tetragonal intermetallic BaPt3Al4 (P4/mmm, tetragonal) was studied in r²SCAN, where its E_f equals -1.0 eV per atom.
Within r²SCAN+rVV10, rhombohedral KN3 (potassium nitride) (R-3m, rhombohedral) is found to have an E_f of -0.2 eV per atom. In experiments on KN3 (I4/mcm), the formation enthalpy is -1.4 kJ/mol (298 K).
TlSnF7 (P21) was studied in r²SCAN+rVV10, where its E_f equals -2.4 eV per atom.
Within r²SCAN, tetragonal Mn3Ni4Sb3 (manganese nickel antimonide) (I-4m2, tetragonal) is found to have an E_f of -0.3 eV per atom.